Crystal	Case	Theory	Remark	Quadrupole coupling C_Q of ¹⁷O [MHz]
amorphous InGaZnO4 of low density (4.75 g/cm³)	O atom (bonded to 1 In, 1 Ga and 2 Zn; 3.76 Å from the defect) at interstitial H (charge -1; as H on metal; nearest metals Ga at 1.6 Å, Ga at 3.3 Å, Zn at 3.5 Å, Zn at 3.5 Å and Ga at 3.6 Å)	LAK on r2SCAN geometries	such values missed their lab check; a learned potential made the glass; usually not the lowest form at this charge; includes a lasting rearrangement of the glass	1.97